First-principles data

- melt-quenched amorphous Si₀.₅₇N₀.₁₇H₀.₂₆ (mass density 2.243 g cm⁻³): r2SCAN+rVV10 (remark: a learned potential made the glass; this method failed its lab check; its conductivities tend to be low) Allen-Feldman thermal conductivity (600 K) 0.712 W/(m K)
- melt-quenched amorphous HfO₂-Al₂O₃-La₂O₃ (molar ratio 80.2:10.8:9): r2SCAN+rVV10 (remark: a learned potential made the glass; this method failed its lab check; its conductivities tend to be low) Allen-Feldman thermal conductivity (600 K) 0.952 W/(m K)
- melt-quenched amorphous Se₃₉Te₃₇As₂₄: r2SCAN+rVV10 (remark: a learned potential made the glass; this method failed its lab check; its conductivities tend to be low) Allen-Feldman thermal conductivity (100 K) 0.126 W/(m K), Allen-Feldman thermal conductivity (150 K) 0.131 W/(m K), Allen-Feldman thermal conductivity (200 K) 0.133 W/(m K), Allen-Feldman thermal conductivity (250 K) 0.134 W/(m K), Allen-Feldman thermal conductivity (400 K) 0.135 W/(m K), Allen-Feldman thermal conductivity (500 K) 0.135 W/(m K)
- melt-quenched amorphous Te₅₇S₂₇Sb₁₆: r2SCAN+rVV10 (remark: a learned potential made the glass; this method failed its lab check; its conductivities tend to be low) Allen-Feldman thermal conductivity (600 K) 0.141 W/(m K)
- melt-quenched amorphous SnO₂-SiO₂-In₂O₃ (molar ratio 62.6:25.7:11.7): r2SCAN+rVV10 (remark: a learned potential made the glass; this method failed its lab check; its conductivities tend to be low) Allen-Feldman thermal conductivity (100 K) 0.388 W/(m K), Allen-Feldman thermal conductivity (150 K) 0.510 W/(m K), Allen-Feldman thermal conductivity (200 K) 0.592 W/(m K), Allen-Feldman thermal conductivity (250 K) 0.648 W/(m K), Allen-Feldman thermal conductivity (400 K) 0.737 W/(m K), Allen-Feldman thermal conductivity (500 K) 0.764 W/(m K)
- melt-quenched amorphous SnO₂-Ga₂O₃-In₂O₃-ZnO (molar ratio 71.8:10.6:7.1:10.6): r2SCAN+rVV10 (remark: a learned potential made the glass; this method failed its lab check; its conductivities tend to be low) Allen-Feldman thermal conductivity (100 K) 0.445 W/(m K), Allen-Feldman thermal conductivity (150 K) 0.595 W/(m K), Allen-Feldman thermal conductivity (200 K) 0.699 W/(m K), Allen-Feldman thermal conductivity (250 K) 0.772 W/(m K), Allen-Feldman thermal conductivity (400 K) 0.888 W/(m K), Allen-Feldman thermal conductivity (500 K) 0.923 W/(m K)
- melt-quenched amorphous Se₇₇In₁₅Te₈: r2SCAN+rVV10 (remark: a learned potential made the glass; this method failed its lab check; its conductivities tend to be low) Allen-Feldman thermal conductivity (100 K) 0.133 W/(m K), Allen-Feldman thermal conductivity (150 K) 0.140 W/(m K), Allen-Feldman thermal conductivity (200 K) 0.142 W/(m K), Allen-Feldman thermal conductivity (250 K) 0.143 W/(m K), Allen-Feldman thermal conductivity (400 K) 0.145 W/(m K), Allen-Feldman thermal conductivity (500 K) 0.145 W/(m K)
- amorphous Si37Ge27Te36: r2SCAN+rVV10 (remark: a learned potential made the glass; this method failed its lab check; its conductivities tend to be low) Allen-Feldman thermal conductivity (600 K) 0.175 W/(m K)
- melt-quenched amorphous Al₂O₃-SiO₂ (molar ratio 53.8:46.2): r2SCAN+rVV10 (remark: a learned potential made the glass; this method failed its lab check; its conductivities tend to be low) Allen-Feldman thermal conductivity (100 K) 0.515 W/(m K), Allen-Feldman thermal conductivity (150 K) 0.787 W/(m K), Allen-Feldman thermal conductivity (200 K) 0.992 W/(m K), Allen-Feldman thermal conductivity (250 K) 1.14 W/(m K), Allen-Feldman thermal conductivity (400 K) 1.40 W/(m K), Allen-Feldman thermal conductivity (500 K) 1.48 W/(m K)
- melt-quenched amorphous Se₆₄Ge₁₉Sb₁₇: r2SCAN+rVV10 (remark: a learned potential made the glass; this method failed its lab check; its conductivities tend to be low) Allen-Feldman thermal conductivity (600 K) 0.141 W/(m K)
- melt-quenched amorphous Se₆₀Ge₂₅Sb₁₅: r2SCAN+rVV10 (remark: a learned potential made the glass; this method failed its lab check; its conductivities tend to be low) Allen-Feldman thermal conductivity (600 K) 0.160 W/(m K)
- amorphous Al62La31Sc7 oxide: r2SCAN+rVV10 (remark: a learned potential made the glass; this method failed its lab check; its conductivities tend to be low) Allen-Feldman thermal conductivity (100 K) 0.400 W/(m K), Allen-Feldman thermal conductivity (150 K) 0.587 W/(m K), Allen-Feldman thermal conductivity (200 K) 0.727 W/(m K), Allen-Feldman thermal conductivity (250 K) 0.827 W/(m K), Allen-Feldman thermal conductivity (400 K) 0.991 W/(m K), Allen-Feldman thermal conductivity (500 K) 1.04 W/(m K)
- melt-quenched amorphous Se₈₇In₁₃: r2SCAN+rVV10 (remark: a learned potential made the glass; this method failed its lab check; its conductivities tend to be low) Allen-Feldman thermal conductivity (100 K) 0.131 W/(m K), Allen-Feldman thermal conductivity (150 K) 0.137 W/(m K), Allen-Feldman thermal conductivity (200 K) 0.140 W/(m K), Allen-Feldman thermal conductivity (250 K) 0.141 W/(m K), Allen-Feldman thermal conductivity (400 K) 0.142 W/(m K), Allen-Feldman thermal conductivity (500 K) 0.143 W/(m K)
- melt-quenched amorphous Ga₂O₃-doped SnO₂ (11.1 mol% Ga₂O₃): r2SCAN+rVV10 (remark: a learned potential made the glass; this method failed its lab check; its conductivities tend to be low) Allen-Feldman thermal conductivity (100 K) 0.444 W/(m K), Allen-Feldman thermal conductivity (150 K) 0.603 W/(m K), Allen-Feldman thermal conductivity (200 K) 0.715 W/(m K), Allen-Feldman thermal conductivity (250 K) 0.794 W/(m K), Allen-Feldman thermal conductivity (400 K) 0.920 W/(m K), Allen-Feldman thermal conductivity (500 K) 0.958 W/(m K)
- melt-quenched amorphous Hf₀.₈₅Al₀.₁₅O₁.₃₅N₀.₃₈: r2SCAN+rVV10 (remark: a learned potential made the glass; this method failed its lab check; its conductivities tend to be low) Allen-Feldman thermal conductivity (600 K) 0.974 W/(m K)
- melt-quenched amorphous TiO₂-Nb₂O₅-TeO₂ (molar ratio 74.3:4.7:20.9): r2SCAN+rVV10 (remark: a learned potential made the glass; this method failed its lab check; its conductivities tend to be low) Allen-Feldman thermal conductivity (100 K) 0.429 W/(m K), Allen-Feldman thermal conductivity (150 K) 0.610 W/(m K), Allen-Feldman thermal conductivity (200 K) 0.741 W/(m K), Allen-Feldman thermal conductivity (250 K) 0.837 W/(m K), Allen-Feldman thermal conductivity (400 K) 0.996 W/(m K), Allen-Feldman thermal conductivity (500 K) 1.05 W/(m K)